## tetragonal ZnGe5As2 (P-4m2), temperature: 150
Boltzmann equation in r²SCAN results
r2SCAN BTE mode-averaged phonon linewidth normalized by frequency at 150 K: 0.24 %
r2SCAN BTE coherent share of κ_lat at 150 K: 0.09 %